When Co2PtMn (Pmmm) is calculated with r2SCAN (remark: not the ground state; doubtful: it relaxed to a cell whose proportions differ from the given one's by over 8%), the density of states N(E) averaged over approximately E$_{F}$ ± 0.2 eV is 0.812 states/eV per atom, the Fermi velocity averaged over the Fermi surface is 2.967 10⁵ m/s, the spin polarisation near the Fermi level is -61.71 %, the maximum atom-resolved spin moment is 3.801 μB and the orbital magnetic moment of the most magnetic element is 0.017 μB. We ran rSCAN on TiMo$_{3}$ (Immm, #71) and found that its density of states N(E) averaged over approximately E$_{F}$ ± 0.2 eV is 0.629 states/eV per atom and its Fermi velocity averaged over the Fermi surface is 5.263 10⁵ m/s. We ran r²SCAN+rVV10 on ZrSnSe$_{2}$Te$_{2}$ (P$\bar{3}$m1, #164) (using the ZrPtSe$_{2}$Te$_{2}$ cell parameters) and found that its density of states N(E) averaged over approximately E$_{F}$ ± 0.2 eV is 0.193 states/eV per atom. When Cd$_{3}$PtAu$_{2}$ (P4/mmm, #123) is calculated with OFR2, the density of states N(E) averaged over approximately E$_{F}$ ± 0.2 eV is 0.313 states/eV per atom. When D019 Ni$_{3}$In (pressurized to 8 GPa) is calculated with r2SCAN, the density of states N(E) averaged over approximately E$_{F}$ ± 0.2 eV is 0.824 states/eV per atom, the spin polarisation near the Fermi level is -62.86 % and the maximum atom-resolved spin moment is 0.312 μB. When Ti$_{6}$SnBi$_{2}$ (P$\bar{6}$2m, #189) (using the Zr$_{6}$SnBi$_{2}$ cell parameters) is calculated with PBEsol, the density of states N(E) averaged over approximately E$_{F}$ ± 0.2 eV is 1.187 states/eV per atom, the polycrystalline shear modulus in the Voigt-Reuss-Hill approximation is 11.46 GPa, the polycrystalline Young's modulus (Hill) is 31.34 GPa, the C$_{11}$ is 53.66 GPa, the C$_{12}$ is 43.63 GPa and the C$_{13}$ is 24.55 GPa. When Rh2Au (P-3m1) is calculated with rSCAN, the density of states N(E) averaged over approximately E$_{F}$ ± 0.2 eV is 1.314 states/eV per atom and the Fermi velocity averaged over the Fermi surface is 3.582 10⁵ m/s. We ran HSE06 on In$_{2}$Sb$_{7}$ (P$\bar{3}$1m, #162) (remark: doubtful) and found that its density of states N(E) averaged over approximately E$_{F}$ ± 0.2 eV is 0.300 states/eV per atom. We ran vdW-DF-C09 on CoCuSb$_{3}$ (P6$_{3}$mc, #186) and found that its density of states N(E) averaged over approximately E$_{F}$ ± 0.2 eV is 0.641 states/eV per atom. When TaWMo$_{4}$RhIr (Pmm2, #25) is calculated with r2SCAN, the density of states N(E) averaged over approximately E$_{F}$ ± 0.2 eV is 1.067 states/eV per atom. When cubic intermetallic PrPd2In (Fm-3m, No. 225) (at the lattice parameters of PrAg2In) is calculated with PBEsol, the density of states N(E) averaged over approximately E$_{F}$ ± 0.2 eV is 2.579 states/eV per atom, the Fermi velocity averaged over the Fermi surface is 1.443 10⁵ m/s, the spin polarisation near the Fermi level is 76.37 % and the maximum atom-resolved spin moment is 1.943 μB. When VMnIrRh (Pmmm, #47) ((001)-plane biaxial strain: +3%) is calculated with optB88-vdW (remark: doubtful), the density of states N(E) averaged over approximately E$_{F}$ ± 0.2 eV is 0.916 states/eV per atom, the Fermi velocity averaged over the Fermi surface is 3.991 10⁵ m/s, the spin polarisation near the Fermi level is -25.65 % and the maximum atom-resolved spin moment is 2.285 μB. When ZrPo (P6$_{3}$/mmc, #194) is calculated with PBEsol, the density of states N(E) averaged over approximately E$_{F}$ ± 0.2 eV is 0.329 states/eV per atom. When PtNi4In (P-6m2) is calculated with r2SCAN, the density of states N(E) averaged over approximately E$_{F}$ ± 0.2 eV is 1.145 states/eV per atom, the spin polarisation near the Fermi level is -52.59 % and the maximum atom-resolved spin moment is 0.506 μB. When CrHfTaC$_{3}$ (Imm2, #44) is calculated with mBEEF, the density of states N(E) averaged over approximately E$_{F}$ ± 0.2 eV is 0.226 states/eV per atom, the spin polarisation near the Fermi level is 34.52 % and the maximum atom-resolved spin moment is 2.646 μB. We ran r2SCAN on Fe3Si2 (R-3m) and found that its density of states N(E) averaged over approximately E$_{F}$ ± 0.2 eV is 0.443 states/eV per atom, its spin polarisation near the Fermi level is -11.58 % and its maximum atom-resolved spin moment is 2.238 μB. When Ir2CuAl (P4/mmm) is calculated with PBEsol, the density of states N(E) averaged over approximately E$_{F}$ ± 0.2 eV is 0.926 states/eV per atom, the Fermi velocity averaged over the Fermi surface is 3.092 10⁵ m/s, the polycrystalline shear modulus in the Voigt-Reuss-Hill approximation is 107.5 GPa, the polycrystalline Young's modulus (Hill) is 283.1 GPa, the C$_{11}$ is 438.7 GPa and the C$_{12}$ is 121.7 GPa. When TiTa4Co5 (P4/mmm) is calculated with r2SCAN, the density of states N(E) averaged over approximately E$_{F}$ ± 0.2 eV is 0.912 states/eV per atom. When Sr$_{2}$Pd$_{2}$Al (Fdd2, #43) is calculated with WC, the density of states N(E) averaged over approximately E$_{F}$ ± 0.2 eV is 0.535 states/eV per atom. When Ta$_{5}$Fe$_{4}$Co (P4/mmm, #123) is calculated with PBEsol+SOC, the density of states N(E) averaged over approximately E$_{F}$ ± 0.2 eV is 0.845 states/eV per atom, the maximum atom-resolved spin moment is 1.173 μB and the magnitude of the largest atomic orbital magnetic moment is 0.088 μB. When ScPtAuCu (Pmmm, #47) is calculated with PBEsol+SOC, the density of states N(E) averaged over approximately E$_{F}$ ± 0.2 eV is 0.646 states/eV per atom. We ran MS1 on body-centered cubic Nb (shear strain of +5.4% between the [110] and [001] directions) and found that its density of states N(E) averaged over approximately E$_{F}$ ± 0.2 eV is 1.492 states/eV per atom and its Fermi velocity averaged over the Fermi surface is 5.654 10⁵ m/s. When Cu$_{5}$PtNi$_{2}$ (I4/mmm, #139) is calculated with LDA (VWN), the density of states N(E) averaged over approximately E$_{F}$ ± 0.2 eV is 0.787 states/eV per atom. When Ti$_{2}$Co$_{2}$In (P4/mbm, #127) is calculated with r2SCAN, the density of states N(E) averaged over approximately E$_{F}$ ± 0.2 eV is 0.743 states/eV per atom. When Ti$_{3}$In (P4/mmm, #123) is calculated with HSE06, the density of states N(E) averaged over approximately E$_{F}$ ± 0.2 eV is 0.688 states/eV per atom. We ran HLE17 on Zr$_{5}$N$_{4}$ (R$\bar{3}$m, #166) (pressurized to 10 GPa) and found that its density of states N(E) averaged over approximately E$_{F}$ ± 0.2 eV is 0.477 states/eV per atom. When HfV$_{2}$NiSi$_{2}$ (R$\bar{3}$m, #166) is calculated with r2SCAN, the density of states N(E) averaged over approximately E$_{F}$ ± 0.2 eV is 0.774 states/eV per atom. When Sc$_{3}$RhPd$_{2}$Ga$_{3}$ (P$\bar{6}$2m, #189) is calculated with r2SCAN, the density of states N(E) averaged over approximately E$_{F}$ ± 0.2 eV is 0.603 states/eV per atom. We ran r2SCAN on MnP-type IrSi (+1.5% (001) biaxial strain, out-of-plane dimension fixed) and found that its density of states N(E) averaged over approximately E$_{F}$ ± 0.2 eV is 0.449 states/eV per atom, its ΔE vs. the undeformed cell is 10.01 meV per atom and its average in-plane stress (tensile positive) is 7.275 GPa. We ran PBEsol on MgLa$_{2}$Cu$_{3}$Al$_{4}$ (P$\bar{4}$m2, #115) (remark: doubtful) and found that its density of states N(E) averaged over approximately E$_{F}$ ± 0.2 eV is 0.709 states/eV per atom. When Fe$_{2}$NiZnN (P4/mmm, #123) is calculated with LDA, the density of states N(E) averaged over approximately E$_{F}$ ± 0.2 eV is 0.977 states/eV per atom, the spin polarisation near the Fermi level is -18.61 % and the maximum atom-resolved spin moment is 1.357 μB. When GaNi6Si (P4/mmm) is calculated with PBEsol, the density of states N(E) averaged over approximately E$_{F}$ ± 0.2 eV is 0.955 states/eV per atom, the spin polarisation near the Fermi level is -21.96 % and the maximum atom-resolved spin moment is 0.140 μB.